Crystal	Symmetry	Case	Functional	Remark	Result
CuAl₂ (copper dialuminide)	I4/mcm, #140	phosphorus trapped by the aluminum vacancy, P next to 2 Cu and 4 Al, including the vacancy's formation, P taken from PH3 with release of H2, removed Al referred to the pure element	RPBE on rescaled r2SCAN geometries	not checked against measurements	solution energy (without zero-point energy) 0.63 eV; solution energy (with zero-point energy from r2SCAN) 0.44 eV
hydroxylated monoclinic HfO₂(1̄11) surface (2.3 terminal OH/nm², 2.3 bridging OH/nm²)	-	F atom (bonded to C; one of 3 alike) of intact adsorbed CF4, coverage 0.76 per nm²	HSE06 ΔSCF on r2SCAN+rVV10 geometries	not checked against measurements	core-level F 1s binding-energy shift (relative to F bonded to C in gaseous CF4) -0.73 eV
low-cristobalite SiO₂ (101) facet terminated by single silanols at 4.9/nm²	-	Mo atom (in ClMoO2; bonded to 2 O and Cl, and to O of the surface) of the adsorbed product of the step O-SiMe3* + MoO2Cl2 → O-MoO2Cl* + SiMe3Cl (earlier: SiMe3(NMe2) binds at O-H and loses NMe2 as HNMe2), coverage 0.61 per nm²	HSE06 ΔSCF on r2SCAN+rVV10 geometries	its lab check passed, but had no case like this; its calibration, in a metal, may not carry over; the product may have lower forms; less sure, as electrons probably drifted into a level that the hole pulls down; functionals disagree widely; less sure for a transition metal in a compound	core-level Mo 3d5/2 binding energy (from the vacuum level of the adsorbate-free surface, calibrated to one measured line) 239.63 eV
gaseous PdCl	-	name: palladium monochloride	ωB97M-V//ωB97X-D3(BJ)	not checked against measurements	vertical ionization energy 9.83 eV; adiabatic ionization energy 9.80 eV; vertical electron affinity 1.87 eV; adiabatic electron affinity 1.92 eV; anion vertical detachment energy 1.95 eV
interstitial H near the interface of SiO2 on Si(001)	-	7.1 Å into the Si from interface 1, bonded to 2 Si at charge +1, bonded to 1 Si at charge -1	HSE06	one site in one model; a metastable level; this method missed its lab check	vertical level above valence band of Si (charge +1 to 0) 1.01 eV; relaxation energy after the vertical transition (charge +1 to 0) 0.08 eV; vertical level above valence band of Si (charge 0 to +1) 0.84 eV; relaxation energy after the vertical transition (charge 0 to +1) 0.08 eV; mass-weighted displacement ΔQ between the charge states (+1/0) 1.1 amu^½ Å
gas-phase dissociative electron attachment e⁻ + IrCp(OH2) → Ir(OH2) + Cp⁻	-	-	B2GP-PLYP-D3(BJ)//ωB97X-D3(BJ)	not checked against measurements; includes a large, rough spin-orbit shift; a ground state's spin is unsure	thermochemical threshold energy at 0 K 1.81 eV
dissociation of adsorbed CCHCHCHCC into adsorbed CCHCCHCC and H on Ru(101̄5)	-	-	optB88-vdW//rev-vdW-DF2	not checked against measurements	reaction energy (each species adsorbed separately) 0.65 eV
amorphous In-Ga-Zn oxide (In:Ga:Zn = 2:3:1)	-	O atom (bonded to 2 Ga and 1 Zn; 3.41 Å from the defect) at an O vacancy (charge +2; the missing O was bonded to 2 Ga and 1 Zn; nearest metals Zn at 1.6 Å, Ga at 2.4 Å, Ga at 2.7 Å, Zn at 3.5 Å and Ga at 3.5 Å)	HSE06 on r2SCAN geometries	such values missed their lab check; a learned potential made the glass	quadrupole coupling C_Q of ¹⁷O 6.61 MHz
the gas-phase dissociative ionization e⁻ + SbH2(NHMe) → SbH2⁺ + NHMe + 2 e⁻	-	-	ωB97M-V//ωB97X-D3(BJ)	not checked against measurements	thermochemical threshold energy at 0 K 10.91 eV
surface-bound CH₃C on silicon-terminated NbSi₂(101̄2)	-	-	rev-vdW-DF2	this method missed its lab check	formation energy (against CH4(g) and H2(g)) 1.33 eV
ZnO (wurtzite, P6_3mc)	-	(0001) film at +2% biaxial strain, uniform polarization reversal through the layered hexagonal structure	r2SCAN+rVV10	not checked against measurements	switching barrier 150.6 meV per formula unit
coherent, periodic multilayer of rock-salt-type MgO and BeO with layers parallel to (110)	-	2 and 2 cation planes in turn, stress-free, space group P1, pseudocubic axes a ≤ b, single domain at 0 K and fixed strain	r2SCAN+rVV10 with PBEsol's Born charges and ε∞	not checked against measurements; the rock-salt cell is probably only metastable; r2SCAN+rVV10 misses the rise in permittivity seen in real (Be,Mg)O films	permittivity between fields of ±1 MV/cm (normal to the layers) 7.40; polarization induced by 1 MV/cm (normal to the layers, in the stiffer sense) 0.57 μC/cm²; energy density stored at 1 MV/cm (normal to the layers, in the stiffer sense) 0.28 J/cm³; polarization induced by 1 MV/cm (normal to the layers, in the softer sense) 0.57 μC/cm²; energy density stored at 1 MV/cm (normal to the layers, in the softer sense) 0.29 J/cm³
dissociation of adsorbed Si₂Cl₆ into SiCl₂SiCl₃* and Cl* on Si-terminated NiSi₂(111)	-	-	harmonic transition-state theory on r2SCAN+rVV10//rev-vdW-DF2	the same calculation in rev-vdW-DF2 missed its lab check on barriers	log10 of the forward rate constant in s⁻¹ (200 °C) 3.9; log10 of the forward rate constant in s⁻¹ (300 °C) 5.4; log10 of the forward rate constant in s⁻¹ (400 °C) 6.4; log10 of the backward rate constant in s⁻¹ (300 °C, per site at unit coverages) -5.0; log10 of the reaction probability per collision from the gas (300 °C) -7.6
nitrogen substituting for oxygen in amorphous indium gallium zinc oxide (In:Ga:Zn = 10:1:1)	-	at an O site originally bonded to Ga at 1.84 Å, Ga at 1.86 Å, Zn at 1.94 Å	r2SCAN	a learned potential made the glass; not checked against measurements, and a related check on crystals missed; the RPA puts such levels lower in energy; one site in one model; includes a lasting rearrangement of the glass	transition level below conduction band (+1/-1) -0.15 eV
ferroelectric LiNbO3	R3c	Cu on Li's site, with the pure elements as reservoirs	r2SCAN with HSE06 band edges	not checked against measurements	formation energy with Fermi level in mid gap 3.00 eV; most stable charge with Fermi level in mid gap 1 e
a-Al₂O₃ with a surface OH coverage of 7.2 per nm²	-	reaction O-H* + MoO2Cl2 → O-MoO2Cl* + HCl at a full inhibitor layer of trichloro(propyl)silane (bound by Si(nPr)Cl3 + H* → SiC3H7Cl2* + HCl; 2.7 per nm²), less one molecule per cell,, 1.11 nm² cell	rev-vdW-DF2//r2SCAN+rVV10	not checked against measurements; a higher saddle may lie on the way; one patch of a glass that a learned potential made; the slab has a lower form	transition-state energy (relative to the separated reactants) -0.23 eV; activation barrier (from the adsorbed state) 0.69 eV
HfBeSi	P6₃/mmc, #194	r2SCAN structure	r2SCAN + Boltzmann transport with a constant mean free path	this method missed its lab check; the bands' parts of the mean Hall coefficient nearly cancel, so unequal scattering could change even its sign	apparent carrier density from the size of the mean Hall coefficient at 295 K 1.31 ×10²² cm⁻³; Hall mobility at 295 K per nm of mean free path 1.17 cm²/(V s)
one added water molecule (whole or as two hydroxyls) in amorphous InGaZnO4 of low density (5.24 g/cm³)	-	at a site beside a void where it rests at charge 0 as two hydroxyls, with O bonded to Ga at 1.89 Å, In at 2.20 Å, and O bonded to Zn at 2.11 Å, Zn at 2.12 Å, In at 2.28 Å, Fermi level at the conduction band minimum, against water vapour	DD-PBE0	a learned potential made the glass; not checked against measurements, and a related check on crystals missed; without dispersion; one site in one model; includes a lasting rearrangement of the glass	formation energy (charge 0) -1.30 eV
gaseous TaF2(OH)	-	name: difluoro(hydroxo)tantalum	ωB97X-D3(BJ)	-	Hirshfeld charge on the Ta atom 0.54 e; Hirshfeld charge on each F atom -0.22 e; Hirshfeld charge on the hydroxo ligand -0.10 e
the gas-phase dissociative electron attachment e⁻ + ZnMe(OSiMe3) → ZnMe + OSiMe3⁻	-	-	PBE0-D3(BJ)//ωB97X-D3(BJ)	not checked against measurements	thermochemical threshold energy at 0 K 1.68 eV
W (110), bare	-	tetrakis(dimethylamido)hafnium adsorbed on a full inhibitor layer of hexanethiol (bound by HexSH → C6H13S* + ½ H2; 6.1 per nm²), 1.48 nm² cell	r2SCAN+rVV10	not checked against measurements	molecular adsorption energy (negative if bound) -0.44 eV
non-crystalline sp² BN	-	one H2 molecule, at one cell's bottleneck, in a ring of 9 B and 9 N atoms, centred 2.15 Å from the nearest atom of the undisturbed glass, closest contact H to N 1.96 Å	PBE0-D3(BJ) on r2SCAN+rVV10 geometries	not checked against measurements; the glass is a bond-switching model; for the intact gas, which may also react with the glass	barrier to permeation (highest point of the easiest path through the glass, relative to the free gas) 0.39 eV; barrier to diffusion (highest point of the easiest path through the glass, relative to the lowest site) 0.55 eV
gas-phase reaction AlH2I → AlH2 + I	-	-	a collision-limit estimate on CCSD(T)//PBE0-D3(BJ)	not checked against measurements	log10 of an upper bound on the high-pressure rate constant in s⁻¹ (200 °C) -22.6; log10 of an upper bound on the high-pressure rate constant in s⁻¹ (300 °C) -15.9; log10 of an upper bound on the high-pressure rate constant in s⁻¹ (400 °C) -11.1
the aqueous cleavage of the Si-N bond of Si(NH2)3-N(CH3)2 (a cluster model of SiCN) by HF	-	3 further explicit waters, etchant at 1 mol/L, associative path	r2SCAN-D4/SMD//B3LYP-D4	this method missed its lab check	Gibbs energy of the reactant complex relative to the separated reactants (25 °C) -34.5 kJ/mol; Gibbs energy of the first transition state relative to the separated reactants (Si-F forms, 25 °C) -8.6 kJ/mol; Gibbs energy of the intermediate relative to the separated reactants (adduct, 25 °C) -58.3 kJ/mol; Gibbs energy of the second transition state relative to the separated reactants (Si-N breaks, 25 °C) -47.9 kJ/mol; Gibbs energy of the product complex relative to the separated reactants (25 °C) -110.1 kJ/mol
gas-phase reaction Te(OEt)2 + H2O → Te(OH)(OEt) + EtOH	-	-	ωB97M(2)//PBE0-D3(BJ)	not checked against measurements; the barrier from the reactants' complex may be much higher	activation enthalpy at 298 K (one step, from separated reactants) 58.3 kJ/mol
the gas-phase ligand exchange MoOF4 + AlI3 → MoOF3I + AlFI2	-	-	ωB97M-V//ωB97X-D3(BJ)	not checked against measurements	reaction enthalpy at 298 K -5.4 kJ/mol; Gibbs energy of reaction at 100 °C and 1 bar -15.1 kJ/mol; Gibbs energy of reaction at 200 °C and 1 bar -18.0 kJ/mol; Gibbs energy of reaction at 300 °C and 1 bar -21.0 kJ/mol; Gibbs energy of reaction at 400 °C and 1 bar -24.0 kJ/mol
bixbyite In2O3	Ia-3	Zn on In's site, charge +1, spin 1, on the In site with 6 O at a mean 2.19 Å, about C2 symmetry, nucleus: In with 6 O at 2.13 to 2.29 Å, 4.79 Å from the atom with the most spin, mean of 2 alike	PBEsol on HSE06 geometries	a lower, rearranged state exists; the isotropic part lacks core polarization	isotropic ¹¹⁵In hyperfine coupling a -33.6 MHz; axial ¹¹⁵In hyperfine coupling b (A∥ = a + 2b) 1.40 MHz
gaseous Mo(C4H6)⁻	-	sextet, anion of: (butadiene)molybdenum	PBE0-D3(BJ)//ωB97X-D3(BJ)	a ground state's spin is unsure	electronic energy of the quartet relative to the sextet -0.04 eV
gas-phase reaction Ge2H6 + H2O → GeH3(OH) + GeH4	-	-	r2SCAN-D4//PBE0-D3(BJ)	not checked against measurements; the barrier from the reactants' complex may be much higher	activation enthalpy at 298 K (one step, from separated reactants) 177.0 kJ/mol
amorphous Si₃₆O₇₅H₆ cell representing SiO₂ with one OH per six silicon atoms	-	reaction Si-O + H2 → Si-H + H-O of one molecule with one Si-O bond, at one 1.63 Å bond picked for a low transition state, with the attacked Si bonded to 4 O, and the leaving O to 2 Si at an angle of 138° to the bond	rev-vdW-DF2 on r2SCAN+rVV10 geometries	the same calculation in r2SCAN+rVV10 missed its lab check on reaction energies; the glass is a bond-switching model	reaction energy (from the free gas and the empty glass, negative if favourable) 0.82 eV
gaseous RuH(CO)2	-	name: dicarbonylhydridoruthenium	ωB97M-V//ωB97X-D3(BJ)	not checked against measurements	vertical ionization energy 8.12 eV; adiabatic ionization energy 7.34 eV; vertical electron affinity 0.97 eV; anion vertical detachment energy 2.05 eV
a-SiC:H with 42 at.% H (modeled as Si₄₀C₄₄H₆₀)	-	reaction Si-Si + NH3 → Si-NH2 + H-Si of one molecule with one Si-Si bond, at one 2.47 Å bond picked for a low transition state, with the attacked Si bonded to 3 C and 1 Si, and the leaving Si to 3 C and 1 Si at angles of 101°, 110° and 119° to the bond, with the molecule beside it, before it reacts	r2SCAN+rVV10	the glass is a bond-switching model	distance from the attacked Si to the leaving Si 2.51 Å; distance from the attacked Si to the molecule's N 2.05 Å; distance from the molecule's N to the transferred H 1.02 Å; distance from the leaving Si to the transferred H 2.82 Å